First-principles data

Formula & Space group & System & Functional & Result \\
\hline
Cu$_{2}$Se$_{2}$Sr & P-3m1 & (11-20)-oriented surface, film 6.2 angstroms in thickness & GGA-PBEsol & ionization potential 3.7 eV \\
Ag2ZrCl6 & R-3 & (11-20) surface, 9.9 Å film & r²SCAN & theoretical direct gap E$_{g}$,dir 2.871 eV \\